First-principles data

formula & symmetry & case & method & remark & result & observed \\
\hline
Cu$_{10}$RuCo & Pm, #6 & - & HSEsol & doubtful & maximum local spin moment 2.289 μ_B & - \\
GaZnPdPt & P4mm, #99 & - & DFT-PBEsol & - & lowest Γ-point phonon frequency excluding acoustic modes (imaginary reported as negative) 68.77 cm⁻¹ & - \\
CsRb3Cu2Sn2 & Pm & - & DFT-HSE06 & - & calculated energy band gap 0.0 eV & - \\
Ir$_7$Cu & Fm-3m, #225 & (001) biaxial strain, ε = -3% & DFT-PBEsol & - & V/N 13 Å3/atom & - \\
PbZr$_2$B & R-3m, #166 & using the Zr$_2$GaB cell parameters & TASK & - & density of electronic states g(E) within roughly 0.2 eV on either side of the Fermi level 0.297 states/eV per atom & - \\
Ti2VSi2 & P4/mbm & - & PET-OMAD-S (machine-learned potential) & - & V/N 14 Å3/atom & - \\
C$_3$Te$_2$ & Cmce, #64 & at p = 4 GPa & rev-vdW-DF2 & - & density of electronic states g(E) within roughly 0.4 eV on either side of the Fermi level 0.420 states/eV per atom & - \\
molybdenum(IV) selenide & C2/m, #12 & - & r2SCAN+rVV10 & - & shortest Se–X distance (X in the first shell) 2.501 Å; longest Se bond length in the first coordination shell 2.638 Å & - \\
Zr2Ta2C3 & C2/m & at 3 GPa & DFT-r2SCAN & - & density of electronic states g(E) within roughly 0.2 eV on either side of the Fermi level 0.278 states/eV per atom & - \\
hexagonal uranous-uranic oxide & - & - & TASK & - & total magnetic moment per atom 0.2 μB per atom & - \\
antiperovskite Sr$_3$GeO & Pnma, #62 & - & DFT-PBEsol & - & hole effective mass (harmonic mean over directions) 0.132 m0 & - \\
SnIn$_4$Se$_8$ & R3m, #160 & uniaxial strain ∥ [1-100]: +1.5% & DFT-HSE06 & - & calculated energy band gap 0.4 eV & - \\
SnInCu$_6$ & P-6m2, #187 & - & DFT (LDA) & - & V/N 13 Å3/atom & - \\
Al2PAs & R3m & - & GFN1-xTB (tight binding) & - & K$_0$ 69 GPa & - \\
NiIr$_2$ & P-3m1, #164 & (11-20) biaxial strain, ε = -0.75% & HSE12s & - & density of electronic states g(E) within roughly 0.2 eV on either side of the Fermi level 0.661 states/eV per atom; average v$_F$ 6.655 10⁵ m/s; strain energy per atom 3.271 meV atom⁻¹; average of the two in-plane principal stresses (tension taken as positive) -5.594 GPa & - \\
dizinc pyrophosphate & P2$_1$/c, #14 & - & DFT-PBEsol & - & E$_f$ -2.0 eV per atom & Zn2P2O7 (C2/c): formation enthalpy = -600 kcal/mol (single crystal, 298.15 K) \\